Computed values

We ran r2SCAN on r2SCAN+rVV10 geometries on a free-standing (111) film of 6 cation layers cut from polar orthorhombic (Pca21) Hf0.5Zr0.5O2 (polar axis c, Hf and Zr in alternate planes, with 1 × (OH⁻ added on the positive face and H⁺ added on the negative face), doped with 1 Ti for Hf per 45 Å² cell, dopants in the outermost cation layer at the polarization's negative face) (remark: not checked against measurements) and found that its dissolution energy of rutile TiO2 with displaced host cations forming monoclinic HfO2 is 0.100 eV per Ti. We ran HSE06 ΔSCF on r2SCAN geometries on the Rh_Ga defect in alpha-gallium nitride (charge +2, atom: N with 1 Rh at 1.92 Å and 3 Ga at 2.02 Å, 1.9 Å from the defect) (remark: such values missed their lab check) and found that its change in nitrogen 1s binding energy from its perfect-crystal value is 1.74 eV. We ran PBEsol on the band of the symmetric N-C stretch of CH3 bonded to N (3 modes per cell) at the reacting site after the step O-H* + Hf(NMe2)4 → O-Hf(NMe2)3* + HNMe2 on fully passivated Ge(100)-2×1 with one OH on each dimer atom along one side of the row and one H on each along the other (in-plane cell area of 1.3 nm²) (remark: another conformer than in r2SCAN+rVV10; the product may have lower forms) and found that its mean internuclear distance r of the bonds taking part in the stretch is 1.449 angstrom. We ran r2SCAN on the oxygen vacancy with an added hydrogen atom near the interface of amorphous Al2O3 deposited on β-Ga2O3(-201) (β-Ga2O3, d = 3.3 Å from interface 1) (remark: one site in one model; this method missed its lab check) and found that its bond length Ga-H (q = +1) is 1.618 angstrom, its harmonic Ga-H bond-stretching frequency, q = +1 is 1649 cm⁻¹, its anharmonic Ga–H stretching frequency, charge state +1 is 1593 cm⁻¹, its harmonic ν̃(Ga–D) for defect charge +1 is 1174 cm⁻¹ and its anharmonic Ga-D stretching frequency, charge state +1 is 1146 cm⁻¹. We ran HSE06+rVV10 on r2SCAN+rVV10 geometries on one Fe atom on free-standing monolayer 1H-MoSe2 with a vacancy of one Mo and all its six Se neighbours (remark: not checked against measurements; the empty opening is metastable; assumes that the spin changes freely; leaving the opening costs more; a lower state that displaces an atom of the sheet isn't counted) and found that its ΔE‡ for passage through the sheet from the most stable site is 0.32 eV. We ran r2SCAN ΔSCF on r2SCAN+rVV10 geometries on a Hf atom (in C7H11HfN; bonded to N and 5 C, and to 3 O of the surface) of the adsorbed product of the step O-H* + O-Hf(C5H5)(NMe2)2* → (O)2Hf(C5H5)(NMe2)* + HNMe2 (earlier: HfCp(NMe2)3 binds at O-H and loses NMe2 as HNMe2) on hydroxylated monoclinic HfO2(001), with 7.6 bridging OH per nm² (coverage 0.95 per nm²) (remark: its lab check passed, but had no case like this; its calibration, in a metal, may not carry over; the product may have lower forms; less sure for a transition metal in a compound) and found that its binding energy Eb of the hafnium 4f7/2 level with respect to the vacuum level of the surface without adsorbates (calibrated to one measured line) is 21.37 eV. We ran r2SCAN on HSE06 geometries on Ga_Hf–C_O in HZO (Pc, No. 7) (polar orthorhombic phase, Hf and Zr in alternate (001) planes, charge 0, spin 1/2, on the O site with 2 Hf and 1 Zr at a mean 2.11 Å, about C1 symmetry, nucleus: C with 1 O at 1.44 Å, 1 Ga at 1.90 Å and 1 Zr at 2.31 Å, part of the defect and with the most spin) (remark: this charge is never the stable one; in a test radical the isotropic part was over 25% off the all-electron value) and found that its carbon-13 contact hyperfine coupling is 166 MHz and its dipolar ¹³C hyperfine coupling constant T (A∥ = a_iso + 2T) is 72.2 MHz. When an O vacancy near the interface of HfO2/SiO2 on Si(001) (model 2) (1.1 Å from the second SiO2/HfO2 interface, numbered 3, into amorphous HfO2, 2 Hf + 1 Si bonded) is calculated with HSE06 (remark: one site in one model; one charge is only metastable; this method missed its lab check), the thermodynamic charge-state transition energy (+1/0) from the top of the silicon valence band is -0.31 eV, the Ec − E(+1/0), Si is 1.44 eV, the (+1/0) charge transition level above the VBM of amorphous HfO2 is 2.51 eV, the trap depth below the conduction band of amorphous HfO2, +1/0 transition is 3.04 eV, the (+1/0) charge transition level above the VBM of amorphous SiO2 is 3.27 eV and the trap depth below the conduction band of amorphous SiO2, +1/0 transition is 4.20 eV. We ran PBEsol on interfacial diffusion of Pd along the Ti-terminated Cu(111)–TiN(111) coincidence boundary (near-coincidence 4:3 cell, rotated through 30°, TiN layer under -2.4% and -2.4% in-plane strain) (remark: the same calculation in r2SCAN missed its lab check; an idealized interface) and found that its Em(Pd_Cu–V_Cu) along [-101] is 0.73 eV and its Em(Pd_Cu–V_Cu) along [1-21] is 0.73 eV. We ran HSE06 on oxygen interstitial near the heterointerface of an amorphous HfO2 film on amorphous InGaZnO4 (site 0.8 Å deep on the a-HfO2 side of interface 2, coordination 1 Hf + 1 In + 1 O for q = 0, 3 Hf + 1 In for q = -2) (remark: one site in one model; a metastable level; not converged with the cell's size; this method missed its lab check) and found that its (-1/-2) charge transition level above the VBM of amorphous InGaZnO4 is 2.01 eV, its trap depth below the conduction band of amorphous InGaZnO4, -1/-2 transition is 0.61 eV, its (-1/-2) charge transition level above the VBM of amorphous HfO2 is 1.50 eV and its trap depth below the conduction band of amorphous HfO2, -1/-2 transition is 4.05 eV. When Ta_Ge-doped rutile-type GeO2 (P42/mnm) at 4.17% Ge-site occupancy (1.5×10^21 cm^-3) (periodic dopants in the neutral charge state, lattice vectors of the r2SCAN-relaxed undoped host, spin-orbit effects omitted) is calculated with TASK on r2SCAN geometries (remark: not checked against measurements), the net magnetisation per impurity atom is 1 μ_B, the μ(Ta) is 0.75 μ_B and the magnetic moment μNN on the neighbors of Ta is -0.12 μ_B. We ran harmonic transition-state theory on r2SCAN+rVV10//rev-vdW-DF2 on the reaction I2* → 2 I* on Al-terminated D023-ZrAl3(110) (remark: the same calculation in rev-vdW-DF2 missed its lab check on barriers; no saddle was found on the path) and found that its lg(k_fwd/s⁻¹) at 200 °C is 13.0, its lg(k_fwd/s⁻¹) at 300 °C is 13.1, its lg(k_fwd/s⁻¹) at 400 °C is 13.1, its log10 kb (s⁻¹ per site, unit coverages) at 300 °C is -10.2 and its log10 of the probability of reaction per surface impingement from the gas at 300 °C is 0.0. When Pd at the Σ19 (116) symmetric tilt grain boundary about [1-10] in bcc Mo (solute swapped for a Mo atom 1.6 Å from the plane of the boundary, one per 0.61 nm² of boundary area) is calculated with r2SCAN (remark: this method missed its lab check), the segregation energy relative to a substitutional site in bulk Mo (negative = favorable segregation) is -1.05 eV. We ran RPBE//rev-vdW-DF2 on CH2 adsorbed on Si-terminated tetragonal WSi2(112) precovered with 4.8 CH3 per nm² (1.24 nm² cell) (remark: the same calculation in rev-vdW-DF2 missed its lab check on clean surfaces; the surface itself rearranges) and found that its ΔE_ads relative to the clean surface (positive = weaker adsorption) is 0.62 eV. When the reaction Al-O + H2 → Al-H + H-O of one molecule with one Al-O bond in amorphous Zr2Al2O7 (at one 1.81 Å bond picked for a low product, with the attacked Al bonded to 5 O, and the leaving O to 2 Al and 1 Zr at angles of 104° and 136° to the bond) is calculated with PBE0-D3(BJ) on r2SCAN+rVV10 geometries (remark: a learned potential made the glass), the computed Eg (Γ point, unreacted cell without the molecule) is 6.10 eV and the computed Eg(Γ) of the cell in the reactant complex is 6.14 eV. We ran HSE06 on an O vacancy near the interface of amorphous HfO2 on amorphous Al2O3 (1.9 Å into the amorphous HfO2 from interface 1, at a site bonded to 3 Hf) (remark: one site in one model) and found that its net spin moment, q = 0 is 0.00 μ_B and its d(Hf–Hf), shortest across the vacancy in the 0 charge state is 3.18 angstrom. We ran rev-vdW-DF2 on the reaction Cu(cyclo[CCHCHCHCH])(P(CH3)3)* → Cu(P(CH3)3)* + cyclo[CCHCHCHCH]* on Al-terminated θ-CuAl2(001) (remark: this method puts whole depositions too far uphill) and found that its ΔEr (each adsorbed species calculated separately) is -0.72 eV. We ran HISS on H_i defect in amorphous In-Ga-Zn oxide, cation ratio In:Ga:Zn = 2:1:2 (site average, EF at the conduction-band edge, referenced to ½H2) (remark: a learned potential made the glass; not checked against measurements) and found that its charged-state formation energy (q = +1) is -0.67 eV. We ran r2SCAN ΔSCF on an O atom (of a hydroxyl; neighbours Zn at 2.06 Å (which has 4 O), In at 2.17 Å (5 O), In at 2.50 Å (6 O); H at 0.985 Å; 0.98 Å from the defect) at two interstitial H from a split H2 (charge 0; as one H on metal and a hydroxyl; the metals nearest to either H are Zn at 1.7 Å, Zn at 1.8 Å, Zn at 2.2 Å, In at 2.6 Å and In at 2.8 Å) in amorphous 2:1:3 indium-gallium-zinc oxide (remark: a learned potential made the glass) and found that its O 1s core-level binding energy shift relative to the O average in the defect-free film is 1.52 eV. We ran rev-vdW-DF2 on S-site Sb in free-standing 1T-ZrS2 single layer (remark: a lower bound, as the guest's own compounds aren't counted; not checked against measurements) and found that its formation energy of the neutral defect (Zr-rich, Sb from solid Sb) is 0.80 eV and its formation energy of the neutral defect (S-rich, Sb from solid Sb) is 3.15 eV. When vacancy-mediated migration of Cr in nickel disilicide (Fm-3m, No. 225) (on the Ni sublattice, in a pair with one Ni vacancy) is calculated with r2SCAN (remark: this method missed its lab check), the Ea for diffusion at constant cv is 3.41 eV. When the reaction InCl3(THF)2* + 3 H* (on O) → In vacancy holding 3 H + InCl3(THF)2(g) at a top In atom (originally bonded to 5 O) on clean bixbyite In2O3(111) (surface area of 1.78 nm² per cell) is calculated with ωB97M-V//r2SCAN+rVV10 (remark: not checked against measurements; a state may be metastable), the desorption energy (E_des) of the etch product is 3.04 eV. When the band of the rock of CH3 bonded to C (the lower in wavenumber of 2 such; 4 modes per cell) at the reacting site after the step O-H* + Ru(EtCp)(dmpd) → O-Ru(dmpd)* + EtCpH (dmpd = 2,4-dimethylpentadienyl) on α-cristobalite SiO2(101) slab bearing 4.9 single silanols (≡Si-OH) per square nanometer of surface (in-plane cell area of 1.6 nm²) is calculated with PBEsol (remark: not checked against measurements; the product may have lower forms), the absolute IR intensity A per cell (E-field perpendicular to the surface) is 25 km/mol. When F trapped at a vacancy of N in VN (P-6m2) (F next to 6 V and 8 N, including the vacancy's formation, F taken from F2 gas, removed N referred to the pure element) is calculated with RPBE on rescaled r2SCAN geometries (remark: not checked against measurements), the solution energy without ZPE correction is 0.33 eV and the impurity solution energy after r2SCAN zero-point correction is 0.37 eV. We ran rev-vdW-DF2 on H elimination from adsorbed Ru(dmbd)(CO)3, Ru(dmbd)(CO)3* → Ru(CH3C(CH)C(CH2)CH3)(CO)3* + H*, on Ru(0001) at a CO precoverage of 7.5 nm⁻² (1.59 nm² cell, dmbd: 2,3-dimethylbutadiene) (remark: this method missed its lab check on clean surfaces' barriers; the barrier may be too high, as the path starts above the reactants' lowest state; only an estimate, as no saddle converged) and found that its ETS − EIS, with the adsorbed reactant as initial state is 0.95 eV and its ETS relative to the gas-phase reactant is -2.36 eV. When the Re_Si defect in beta-silicon nitride (charge +1, spin 1, about Cs symmetry, nucleus: Re with 4 N at 1.85 to 1.94 Å, part of the defect and with the most spin) is calculated with PBEsol on HSE06 geometries, the integrated spin magnetization in the atom's Voronoi volume is 1.209 electrons. We ran DD-PBE0 on r2SCAN geometries on an extra Ir atom in hydrogenated amorphous silicon, with 10% H (charge -1, Fermi level at mid-gap, mean over cells' lowest sites) (remark: not checked against measurements; a learned potential made the glass; the glass settled further in some cells) and found that its formation energy with μ_Ir set to the energy of an isolated Ir atom is -8.07 eV. When B trapped at a vacancy of Mo in MoSi2 (I4/mmm) (B next to 4 Si and 3 Mo, including the vacancy's formation, B taken from α-rhombohedral B, removed Mo referred to the pure element) is calculated with r2SCAN (remark: not checked against measurements; vacancy energies converge slowly with the cell's size in this crystal), the solution energy without ZPE correction is 5.42 eV. When gas-phase ligand exchange between MoBr4 and Al(CH3)3 to form Mo(CH3)Br3 and Al(CH3)2Br is calculated with transition-state theory with Eckart tunneling on ωB97M-V//ωB97X-D3(BJ) (ωB97X-V for some structures) (remark: not checked against measurements; in ωB97M-V at 300 °C it's limited by collisions, so only an upper bound; one step's saddle wasn't found in DFT; overstated, as the saddle lies below the reactants), the log10 k_HPL at 100 °C (k in cm³/molecule/s) is -9.6, the log10 k_HPL at 200 °C (k in cm³/molecule/s) is -9.5, the log10 k_HPL at 300 °C (k in cm³/molecule/s) is -9.6 and the log10 k_HPL at 400 °C (k in cm³/molecule/s) is -9.9. When the reaction Al(acac)Cl* → Al(acac)* + Cl* on Al-terminated NiAl(100) (acac: acetylacetonate) is calculated with harmonic transition-state theory on r2SCAN+rVV10//rev-vdW-DF2 (remark: the same calculation in rev-vdW-DF2 missed its lab check on barriers; an earlier saddle may be higher), the lg(k_fwd/s⁻¹) at 200 °C is 4.3, the lg(k_fwd/s⁻¹) at 300 °C is 5.9, the lg(k_fwd/s⁻¹) at 400 °C is 6.9 and the log10 kb (s⁻¹ per site, unit coverages) at 300 °C is 10.5. We ran DD-r2SCAN on Y_Al–Li_Al in wurtzite aluminum nitride (P63mc, No. 186) (charge-state-specific ground-state geometry) (remark: not checked against measurements) and found that its relaxation volume ΔV_rel of the -1 charge state, Fermi energy at the valence band edge is 14.4 Å³, its ΔV_rel (q = -1, EF = EC) is 7.4 Å³, its dE_f/dε_∥ ((001) biaxial strain, tension positive, charge state -1, EF = E_VBM) is -571 meV/%, its strain sensitivity of the defect formation energy under [100] uniaxial tensile stress, signed minimum over orientations (q = -1, Fermi level at VBM) is -207 meV/% and its strain coefficient of the formation energy (tension positive) for uniaxial loading along [100] with free lateral relaxation, most positive over orientations, charge -1, Fermi level at EV is -195 meV/%. We ran PBEsol ΔSCF on r2SCAN geometries on C_Si–B_Si in 4H-silicon carbide (4H polytype, charge +1, on the Si site with 4 C at 1.88 to 1.89 Å, atom: Si with 4 C at 1.86 to 1.95 Å, 3.1 Å from the defect) (remark: such values missed their lab check; the frozen core may make Si's shifts 10 to 20% too large) and found that its ΔEB(Si 2p) relative to the same site in the perfect lattice is 0.48 eV and its Si 2p BE shift referenced to the mean over Si sites in the pristine host is 0.46 eV.